| Formula | Case | Functional | Remark | Result |
|---|---|---|---|---|
| second transition state in the aqueous cleavage of the Si-P bond of SiH2(OH)-PH2 (a cluster model of phosphorus-doped silicon) by HF2⁻ | 3 further explicit waters, etchant at 1 mol/L, associative path; at this point: Si-P breaks and H transfer | ωB97M-V/SMD//B3LYP-D4 | - | Wiberg bond order (WBO) of the silicon–phosphorus bond to the leaving group 0.53; IAO atomic charge at the Si centre 1.25 e; leaving P atom charge (IAO) -0.20 e |
| bare Ru(0001) surface | reaction RuCp2 → C10H9Ru* + H* (by C-H scission; RuCp2 = bis(cyclopentadienyl)ruthenium) at a full inhibitor layer of aniline (bound by aniline → C6H6N* + ½ H2; 1.9 per nm²), less one molecule per cell,, 1.57 nm² cell, gas at 10 Pa | transition-state theory on optB88-vdW//r2SCAN+rVV10 | not checked against measurements; assumes that the H is carried off; with estimated vibrations | log10(r_net / s⁻¹) per site at 150 °C, competing reactions neglected 3.4; log10(r_net / s⁻¹) per site at 250 °C, competing reactions neglected 4.2; log10(r_net / s⁻¹) per site at 350 °C, competing reactions neglected 4.1 |